With r2SCAN, we obtain for RhZr4N2 [Cmcm] a CIE L* of 75, an a* of 1, a colour coordinate b* of 9 and a CIE 1976 a,b chroma of 9.

Calculations on ZnCoON [P4/nmm] with r2SCAN yield a valence-band hole effective mass within the ab plane of 0.88 mₑ and a m_h* (∥ c) of 17 mₑ.